Simulation summary

r²SCAN+rVV10 predicts that CaHPO₄·2H₂O in Cc, monoclinic has a bulk elastic modulus of 56 GPa. When it is measured, the bulk modulus is 55 GPa (powder, isotropic compact, extrapolated from high pressure to full density, ultrasonic wave propagation). DFT-r2SCAN predicts that CaAuGa₃ in I4mm, tetragonal has a width of the hyperbolic region of 0.00 eV and an average interband dielectric loss factor ε″ over the 800–2500 nm band of 18. DFT-HSE06 gives SnBSe₃ in P1, triclinic a theoretical smallest valence-to-conduction band separation at the same k-point of 1.71 eV, a theoretical band gap with SOC of 1.26 eV and a theoretical lowest direct bandgap including spin-orbit interaction of 1.67 eV. DFT-r2SCAN predicts that LaAu₅In in I-4m2, tetragonal has a width of the hyperbolic region of 0.00 eV and an average interband dielectric loss factor ε″ over the 800–2500 nm band of 39. r²SCAN+rVV10 gives AgPb₂Br₅ in C2/c, monoclinic an effective mass of electrons of 0.88 m_0. DFT-r2SCAN predicts that Yb₃Ga₅O₁₂ garnet has an E_hull of 0.0 meV atom⁻¹, a cohesive energy (E_coh) of 5.37 eV per atom, a mass per unit volume of 7.77 g/cc and an energy of formation including the spin-orbit interaction of -2.669 eV per atom. DFT-r2SCAN gives LaNiCu₂Ga in Imm2, orthorhombic an unscreened intraband plasma energy of 5.07 eV, a lowest principal unscreened plasma frequency of 3.20 eV, a lowest volume plasmon energy E_p of 12.81 eV, a plasmonic FOM (−Re ε/Im ε) at 633 nm of 0.57, a solar energy absorption of an opaque layer of 33 % and a VLT (10 nm film) of 26 %. DFT-r2SCAN gives Au₂Zn₂Sb in I4/mmm, tetragonal a mean net atomic charge of Au from Bader analysis of -0.69 e, a mean net atomic charge of Zn from Bader analysis of 0.50 e and a mean net atomic charge of Sb from Bader analysis of 0.39 e. r²SCAN shifted to the HSE06 gap predicts that Li₂CeSbS₄ in Imma, orthorhombic has a zero-frequency electronic refractive index of 2.51, an electronic contribution to the dielectric constant of 6.29, a n(589 nm) of 2.64, a birefringence Δn at long wavelengths of 0.032, a birefringence (λ = 589 nm) of 0.046 and a direct optical absorption onset E_onset at 1 μm⁻¹ of 2.62 eV. DFT-r2SCAN gives KBaAmO₄ in I4mm, tetragonal an E_form of -2.63 eV per atom. DFT-r2SCAN gives MgCuAu₂ in P4/mmm, tetragonal a lightness in the CIE L*a*b* color space of 87, a redness (a*) of 3, a CIE 1976 b* coordinate of 1 and a CIELAB chroma of 3. DFT-r2SCAN gives MnFe2SnC in C2/m an elastic tensor component C11 of 234 GPa, an elastic tensor component C12 of 101 GPa, an elastic tensor component C13 of 57.9 GPa, an elastic tensor component C22 of 256 GPa, an elastic tensor component C23 of 60.1 GPa and an elastic tensor component C33 of 247 GPa.